When an O atom (bonded to 1 In, 1 Ga and 1 Zn; 1.96 Å from the defect) at interstitial H (charge +1; as a hydroxyl; nearest metals Zn at 2.5 Å, In at 2.6 Å, In at 2.9 Å, In at 3.1 Å and Ga at 3.2 Å) in amorphous In-Ga-Zn oxide (In:Ga:Zn = 4:2:3) is calculated with r²SCAN (remark: not checked against measurements; a learned potential made the glass; without the cell's charged background, about 0.2 eV higher per unit of positive charge; with the core hole its sign may differ), the initial-state O 1s binding-energy shift (relative to its element's mean in the defect-free film) is 0.68 eV and the initial-state O 1s binding-energy shift (relative to the same atom without the defect) is 0.32 eV.